Simulation summary

formula	case	theory	remark	zero-point correction to the energy of the molecule beside the bond before it reacts (relative to the free gas and the empty glass) [eV]
vitreous HfSiO₄	reaction Si-O + H2 → Si-H + H-O of one molecule with one Si-O bond, one bond chosen as representative, 1.61 Å long, coordination 4 O at the attacked Si and 2 Si at the leaving O, angle at that O 136°	r²SCAN+rVV10	a learned potential made the glass	0.08